| compound | case | functional | remark | adsorption energy before reaction (negative if bound) [eV] | reaction energy (from the separated reactants to the separated products) [eV] | reaction energy (from the separated reactants to the adsorbed products, before desorption) [eV] | desorption energy of the gaseous product [eV] |
|---|---|---|---|---|---|---|---|
| α-cristobalite SiO2(101) with 4.9 single silanols per nm² | reaction O-GaCl2* + H → O-GaCl* + HCl (ligand's removal by a hydrogen atom; following O-H* + GaCl3 → O-GaCl2* + HCl; the grafted Ga is bonded to one O and one OH of the surface), 1.63 nm² cell | RPBE//r²SCAN+rVV10 | not checked against measurements | 0.06 | -0.48 | -0.52 | 0.04 |